Simulation summary

PBEsol run on (101̄1)-oriented Gd₂O₂Se surface in P3̄m1, film 12.0 angstroms in thickness finished: magnetization M = 2.80 μ_B/atom
WC run on (112̄0)-oriented NbS surface in P6̄m2, film 9.8 angstroms in thickness finished: density of states N(E) averaged over approximately EF ± 0.2 eV = 0.793 states/eV per atom
PBEsol run on BN in Cmc2₁, C(N), +1.6% (112̄0) epitaxial strain, dopant fraction 1/16 finished: a = 2.539 angstrom, unit-cell parameter b = 4.474 angstrom, lattice parameter c = 4.273 angstrom, ⟨dNN⟩ (dopant site, 4-fold coordination) = 1.590 angstrom, ΔV_atom/V_atom = 0.171 %
PBEsol run on orthorhombic OsB2 in Pmmn, (100) surface, 5.7 Å film finished: surface energy γ = 2.75 J/m²
LDA run on SrAg2As2 in P4/nmm, (100) surface, 6.6 Å film finished: work function = 4.44 eV
r2SCAN run on Be2YN2Br in P-6m2, (11-20) surface, 4.7 Å film (remark: doubtful: the cells may differ in a second way, such as a distortion that only some of them made, so their differences needn't come from the stated change) finished: CBM depth below vacuum = 2.55 eV
PBE run on (100)-oriented NiTiGe₂ surface in Pmn2₁, film 9.8 angstroms in thickness finished: density of states N(E) averaged over approximately EF ± 0.2 eV = 0.574 states/eV per atom
PBE+D3(BJ) run on (001)-oriented GeSiO₄ surface in P2₁, film 21.1 angstroms in thickness finished: CBM depth below vacuum = 5.16 eV